## VTaSr3O8 in R3m, rhombohedral
r2SCAN+D3(BJ)-ATM results
theoretical E_g^dir: 4.238 eV

## Ag2Ta in Cmcm, orthorhombic
PET-OMat-S (machine-learned potential) results
lowest ω_opt(Γ) (< 0 if imaginary): 58.62 cm⁻¹